DFT results

orthorhombic AuCu<sub>2</sub>Ta<sub>3</sub>Zn<sub>6</sub> (Cmmm); HSE12s+SOC; volume: 15.1 Å^3/atom
tetragonal CeCoGe (P4/nmm), (100) surface, 4.1 Å thick; r²SCAN; magnetic moment per atom: 0.20 μB/atom